Calculated properties

In-Pd-Ni compound In₂PdNi [No. 123]; r²SCAN; N(E) within ~0.2 eV of EF 0.380 states/eV per atom; avg. Fermi velocity vF 8.339 10⁵ m/s
ordered Hf₀.₅Ti₀.₅Nb₄ [No. 65], biaxially strained by +1.5% in the (010) plane; r²SCAN; N(E) within ~0.2 eV of EF 1.474 states/eV per atom
WC-type ZrS; GGA-PBEsol; N(E) within ~0.2 eV of EF 0.126 states/eV per atom
hafnium tungsten boride (Hf₂WB₂) [No. 127]; GGA-PBEsol; N(E) within ~0.2 eV of EF 0.442 states/eV per atom; G_VRH 160.1 GPa; Young's modulus (Voigt–Reuss–Hill average) 389.3 GPa; elastic constant C11 424.5 GPa; elastic constant C12 139.5 GPa; elastic constant C13 133.1 GPa
Rh-Pd-Zn compound Rh₂PdZn₃ [No. 123], under 4 GPa; GGA-PBEsol; N(E) within ~0.2 eV of EF 0.402 states/eV per atom
WMnFeAl [F-43m], -1% biaxial strain in the (001) plane; optB88-vdW; N(E) within ~0.2 eV of EF 0.219 states/eV per atom; avg. Fermi velocity vF 2.201 10⁵ m/s; strain energy Es 3.789 meV atom⁻¹; direction-averaged in-plane stress σip (positive for tension) -4.822 GPa
Sn₂SSeTe₂ [No. 156], biaxially strained by +2% in the (0001) plane; LDA; N(E) within ~0.2 eV of EF 0.315 states/eV per atom
Ti-Rh compound TiRh₃ [No. 221]; rSCAN; N(E) within ~0.2 eV of EF 0.865 states/eV per atom; avg. Fermi velocity vF 4.283 10⁵ m/s
zinc silicide (Zn₄Si) [No. 121], fixed Au₄Si cell; SOGGA; N(E) within ~0.2 eV of EF 0.346 states/eV per atom; unscreened plasma energy averaged over polarisation directions 7.723 eV; intraband plasma frequency ωp (E ∥ ab) 7.225 eV; Drude plasma frequency for light polarized along c 8.632 eV; (ρλ)_avg over directions 9.270 10⁻¹⁶ Ω m²; basal-plane resistivity scaling figure of merit (ρ0λ) 10.61 10⁻¹⁶ Ω m²
3R-TaS₂, biaxially strained by -2% in the (0001) plane; rev-vdW-DF2; N(E) within ~0.2 eV of EF 0.736 states/eV per atom; avg. Fermi velocity vF 2.748 10⁵ m/s; strain energy Es 13.85 meV atom⁻¹; direction-averaged in-plane stress σip (positive for tension) -6.007 GPa
Fe5Ni [P4/mmm]; SCAN+rVV10 (remark: not the ground state); N(E) within ~0.2 eV of EF 0.696 states/eV per atom; spin polarisation of the electronic states near the Fermi level -61.01 %; largest atomic spin magnetic moment 2.807 μ_B
Sc3ZnC [P63/m], on the lattice of Sc3ZnO; PBEsol+U; N(E) within ~0.2 eV of EF 0.708 states/eV per atom
tantalum selenide (TaSe₂) [No. 166], under +1.12% shear between [1-100] and [11-20]; r2SCAN+D3(BJ); N(E) within ~0.2 eV of EF 0.532 states/eV per atom; avg. Fermi velocity vF 5.041 10⁵ m/s; strain energy Es 0.503 meV atom⁻¹; shear stress σs 0.628 GPa
Ba-Mg-In-Sn compound BaMgInSn₂ [No. 119]; TASK; N(E) within ~0.2 eV of EF 0.335 states/eV per atom
Ba-Pt-In-Sn compound BaPtInSn₂ [No. 44], biaxially strained by -0.8% in the (001) plane; r²SCAN; N(E) within ~0.2 eV of EF 0.388 states/eV per atom; strain energy Es 1.027 meV atom⁻¹; direction-averaged in-plane stress σip (positive for tension) -0.743 GPa
B₅N₄Sb [No. 119]; AM05; N(E) within ~0.2 eV of EF 0.116 states/eV per atom
PtPdGeSi [No. 31], fixed PtNiGeSi cell; GGA-PBEsol; N(E) within ~0.2 eV of EF 0.219 states/eV per atom
MoNiAl2 [Fm-3m], +2% biaxial strain in the (001) plane; GGA-PBEsol; N(E) within ~0.2 eV of EF 0.885 states/eV per atom; avg. Fermi velocity vF 3.637 10⁵ m/s; unscreened plasma energy averaged over polarisation directions 5.423 eV; intraband plasma frequency ωp (E ∥ ab) 5.529 eV; Drude plasma frequency for light polarized along c 5.203 eV; (ρλ)_avg over directions 7.084 10⁻¹⁶ Ω m²
Ti3Ir2NiZn3 [P-62m]; optPBE-vdW (remark: doubtful: the average over energy may be far from the value at the Fermi level itself, and can even change the other way); N(E) within ~0.2 eV of EF 0.798 states/eV per atom
copper silicide (Cu₄Si) [No. 87], +1.5% [001] uniaxial strain; r²SCAN; N(E) within ~0.2 eV of EF 0.251 states/eV per atom; strain energy Es 0.831 meV atom⁻¹; uniaxial stress (+ tensile, − compressive) 1.692 GPa
WC-type NbN [P-6m2], at 7.5 GPa; TM; N(E) within ~0.2 eV of EF 0.103 states/eV per atom
Mg-La-Zn compound Mg₂LaZn₂ [No. 139], biaxially strained by -2% in the (110) plane; TM; N(E) within ~0.2 eV of EF 0.846 states/eV per atom; strain energy Es 6.792 meV atom⁻¹; direction-averaged in-plane stress σip (positive for tension) -2.160 GPa
tetragonal SrCuO₂, +1.5% [100] uniaxial strain; LDA; N(E) within ~0.2 eV of EF 0.183 states/eV per atom; avg. Fermi velocity vF 6.634 10⁵ m/s
Nb2Pt3 [I4/mmm], on the lattice of Hf2Pt3; r²SCAN; N(E) within ~0.2 eV of EF 0.967 states/eV per atom